Computed values

According to r2SCAN+D4, GeSbTe₃ (space group P3̄1m, No. 162) (NM calculation) has a formation energy of -0.11 eV per atom.
At the r2SCAN+rVV10 level, Mg₂ZnS₃ (space group Cc, No. 9) shows a formation energy of -1.41 eV per atom.
At the r2SCAN+rVV10 level, ScSbSe (space group P4/nmm, No. 129) shows a formation energy of -1.26 eV per atom.
At the r²SCAN level, FeCo3 (space group Fm-3m) shows a formation energy of -0.08 eV per atom.